According to GGA-PBEsol, Ba3(AsO4)2 (R-3m) (temperature: 300) has a κ_L along the c axis at room temperature from the phonon BTE with PBEsol of 1.02 W/(m K).
According to GGA-PBEsol, chalcopyrite BeGeP2 (temperature: 300) has a κ_L along the c axis at room temperature from the phonon BTE with PBEsol of 58.10 W/(m K).
According to GGA-PBEsol, LaCd2ZnP3 (Cmcm) (temperature: 300) has a κ_L along the c axis at room temperature from the phonon BTE with PBEsol of 1.50 W/(m K).
At the GGA-PBEsol level, tetragonal chalcocite (Cu2S) (temperature: 300) shows a κ_L along the c axis at room temperature from the phonon BTE with PBEsol of 1.22 W/(m K). Experimentally, Cu2S (phase not stated) has a thermal conductivity of 0.00418 W/(cm K) (293.2 K).
At the GGA-PBEsol level, CoBO3 (R-3c) (temperature: 300) shows a κ_L along the c axis at room temperature from the phonon BTE with PBEsol of 56.10 W/(m K).